Computed values

According to HSE06 (relaxed in HSE06), hydrogen-occupied oxygen vacancy (one H) in a-In-Ga-Zn-O, metal atomic ratio In:Ga:Zn = 1:1:2 (E_F − E_CBM = 0, vs. ½O2 and ½H2) (remark: a learned potential made the glass; not checked against measurements; some of its traps are shallow in r2SCAN, and may ionise in a larger cell) has a standard deviation over sites of the formation energy (charge -1) of 0.52 eV.
According to HSE06 hybrid DFT, V_O defect in amorphous Ga-Zn oxide, Ga/Zn = 1/2 (Fermi level at the conduction band edge, relative to ½O2) (remark: a learned potential made the glass; not checked against measurements) has a standard deviation over sites of the formation energy (charge +2) of 0.54 eV and a standard deviation over sites of the formation energy (charge 0) of 0.32 eV.